| formula | space group | case | functional | result |
|---|---|---|---|---|
| In$_{3}$GaTe$_{2}$Se$_{2}$ | F222 | P = 4.5 GPa | WC | calculated band-gap energy 0.00 eV |
| Ca$_{2}$PtZn | Amm2 | -0.8% axial strain in the [010] direction | DFT (PBE) | DOS within ~0.2 eV of E$_{F}$ 0.568 states/eV per atom; average band velocity magnitude at E$_{F}$ 4.817 10⁵ m/s; E(ε) − E(0) 0.259 meV/atom; uniaxial normal stress (compression negative) -0.254 GPa |
| ordered W$_{0.5}$Mo$_{0.5}$O$_{3}$ | P42$_{1}$2 | - | DFT-LDA | calculated band-gap energy 0.41 eV |
| YScIn2N4 | P2/m | +1% uniaxial strain along [100] | GW (G₀W₀@PBE) | calculated band-gap energy 2.59 eV |
| Ge2HfN4 | R3m | - | HSE06 hybrid DFT | calculated band-gap energy 2.19 eV |
| Hf$_{2}$ZrTi$_{2}$N$_{5}$ | R$\bar{3}$m | -1.5% axial strain in the [0001] direction | DFT (PBE) | unit-cell parameter a 3.167 Å; unit cell dimension c 37.68 Å; calculated density 9.348 g cm⁻³; average nearest-neighbor distance ⟨d$_{NN}$⟩ 2.201 Å; shortest N–neighbor distance in the first coordination shell 2.170 Å; first-shell N bond distance (max.) 2.260 Å |
| Au$_{2}$PbP$_{2}$ | Cmcm | (001) biaxial strain, ε = +1.5% | PET-OMAD-S (machine-learned potential) | E(ε) − E(0) 4.470 meV/atom; average of the two in-plane principal stresses (tension taken as positive) 2.325 GPa |
| BeNiO2 | P3m1 | - | AM05 | DOS within ~0.2 eV of E$_{F}$ 0.275 states/eV per atom; average band velocity magnitude at E$_{F}$ 1.142 10⁵ m/s; near-E$_{F}$ spin polarization -68.87 %; largest atomic spin magnetic moment 1.469 μB |